According to DFT (LDA), LiLaAg2 in R-3m has a volume of 21.5 Å³ per atom.

According to DFT-PBEsol, orthorhombic barium lithium silver arsenide (Ba4Li3AgAs4) in Imm2 has a lattice constant a of 4.579 Å, a lattice constant b of 17.45 Å, a lattice constant c of 7.923 Å, a density of 5.131 g/cm³, a mean distance to the nearest neighbour of 2.891 Å and a mean distance from Ba to its 12 nearest neighbours of 3.426 Å.